{"formula": "AgCuInPd2", "sg": "R3m", "case": "Bi substitutional on Ag (Bi_Ag), 1-in-7 replacement", "xc": "r2SCAN+rVV10+SOC", "density of states within about 0.4 eV of the Fermi level [states/eV per atom]": 0.454}
{"formula": "B3ReU", "sg": "P6_3/mmc", "case": "La substitutional on U (La_U), 1-in-6 replacement", "xc": "HSE06 hybrid DFT", "density of states within about 0.4 eV of the Fermi level [states/eV per atom]": 0.242}
{"formula": "CuFeCoGe2", "sg": "Pmma", "case": "Li substituting for Cu, 25% Li", "xc": "HSE06 hybrid DFT", "density of states within about 0.4 eV of the Fermi level [states/eV per atom]": 0.282}
{"formula": "A15 Cr3Rh", "case": "Cu substitutional on Rh (Cu_Rh), 1-in-8 replacement", "xc": "r2SCAN meta-GGA", "density of states within about 0.4 eV of the Fermi level [states/eV per atom]": 1.287}
{"formula": "LaCoIn5", "sg": "P4/mmm", "case": "neutral La-on-In antisite (12-fold site), 28-atom cell", "xc": "OFR2", "density of states within about 0.4 eV of the Fermi level [states/eV per atom]": 0.604}
{"formula": "GeSi9C2", "sg": "Pmm2", "case": "neutral Si vacancy (site 6 of 9), 48-atom cell", "xc": "OFR2", "density of states within about 0.4 eV of the Fermi level [states/eV per atom]": 0.103}
{"formula": "La4Si3", "sg": "I-43d", "case": "neutral Si vacancy, 28-atom cell", "xc": "DFT-LDA", "density of states within about 0.4 eV of the Fermi level [states/eV per atom]": 0.774}
{"formula": "La3Pt2", "sg": "R-3", "case": "neutral La vacancy (V_La) (5-fold site), simulation box of 30 atoms", "xc": "r2SCAN meta-GGA", "remark": "doubtful: a label or description may not fit the structure that was computed", "density of states within about 0.4 eV of the Fermi level [states/eV per atom]": 0.858}
{"formula": "Pd3V", "sg": "P6_3/mmc", "case": "Pt substitutional on Pd (Pt_Pd), 1-in-18 replacement", "xc": "r2SCAN+D3(BJ)-ATM", "density of states within about 0.4 eV of the Fermi level [states/eV per atom]": 0.742, "spin polarisation near the Fermi level [%]": 51.88, "net spin moment of the cell [μB]": 7.552, "largest spin moment on one atom [μB]": 1.413}
{"formula": "Fe3W", "sg": "Pm-3m", "xc": "TM", "density of states within about 0.4 eV of the Fermi level [states/eV per atom]": 0.882, "spin polarisation near the Fermi level [%]": -39.53, "largest spin moment on one atom [μB]": 0.770}
{"formula": "Mn6Ge2P", "sg": "P-62m", "case": "neutral Ge vacancy, 27-atom cell", "xc": "r2SCAN meta-GGA", "density of states within about 0.4 eV of the Fermi level [states/eV per atom]": 0.395, "spin polarisation near the Fermi level [%]": -43.98, "net spin moment of the cell [μB]": 56.32, "largest spin moment on one atom [μB]": 3.549}
{"formula": "As2AuBa2Cu", "sg": "P-6m2", "case": "Pb substitutional on Cu (Pb_Cu), 1-in-4 replacement", "xc": "DFT (PBEsol)", "density of states within about 0.4 eV of the Fermi level [states/eV per atom]": 0.282}
{"formula": "Y2PtSi3", "sg": "P6/mmm", "case": "Ge substituting for Si, 1 in 12", "xc": "r2SCAN meta-GGA", "density of states within about 0.4 eV of the Fermi level [states/eV per atom]": 0.303}
{"formula": "Ag2STe2", "sg": "P-1", "case": "Se substitutional on Te (Se_Te) (next to 3 Ag and 1 Te), 1-in-12 replacement", "xc": "HSE06 hybrid DFT", "density of states within about 0.4 eV of the Fermi level [states/eV per atom]": 0.343}
{"formula": "CaGePt", "sg": "P31m", "case": "neutral antisite Ca on the Pt sublattice (Ca_Pt) (next to 6 Ca and 3 Ge), simulation box of 27 atoms", "xc": "DFT (PBEsol)", "density of states within about 0.4 eV of the Fermi level [states/eV per atom]": 0.452}
{"formula": "rock-salt InAs", "sg": "Fm-3m", "case": "Ir substituting for In, 1 in 16", "xc": "r2SCAN+SOC", "density of states within about 0.4 eV of the Fermi level [states/eV per atom]": 0.468}